With DFT-r2SCAN, we obtain for copper on Al sites in the RuAl(110) / N-terminated TiN(111) coincidence interface (1.64 nm² of interface per solute atom, surface cell ratio 13:21, relative rotation 11.3°, residual TiN strain 1.7% / -1.2%) (remark: not checked against measurements; an idealized interface, with no sites tried inside the TiN; the host has moments that may be an artifact; may not be fully relaxed) a fracture-surface segregation energy of a substitutional solute relative to bulk RuAl, solute on the RuAl side (negative if bound) of -0.26 eV.